Sr2Zn4AlSn3 (P-4m2) by r²SCAN → calculated band gap 0.0 eV
Pr<sub>3</sub>EuAl<sub>4</sub>O<sub>12</sub> (C2, No. 5) by HSE06 (remark: 4f levels left out) → calculated band gap 2.4 eV
Tl<sub>3</sub>ZnCl<sub>5</sub> (I4/mcm, No. 140) by HSE06 → calculated band gap 4.1 eV
TlCuRhBr<sub>6</sub> (C2, No. 5) by HSE06 → calculated band gap 1.4 eV
C<sub>10</sub>H<sub>24</sub>ClGaN<sub>2</sub>O<sub>2</sub> (P-1, No. 2) by HSE06 → calculated band gap 6.3 eV
Hg<sub>3</sub>OsF<sub>6</sub> (C2/m, No. 12) by r2SCAN+rVV10 → calculated band gap 0.0 eV
ZnO (P3m1, No. 156) by HSE06 → calculated band gap 2.5 eV [lab value: ZnO (wurtzite, P63mc): band gap = 3.37 eV]
Ba5SiO4Br6 (C2/c) by HSE06 → calculated band gap 5.8 eV
rhombohedral K3La3CeSe8 (No. 166) by HSE06 → calculated band gap 2.2 eV
NaBiWTeO8 (I-4) by r²SCAN → calculated band gap 3.4 eV
LiBa<sub>2</sub>Ge<sub>3</sub> (Fddd, No. 70) by HSE06 → calculated band gap 0.2 eV
LiAgInF5 (C2/c) by HSE06 → calculated band gap 4.1 eV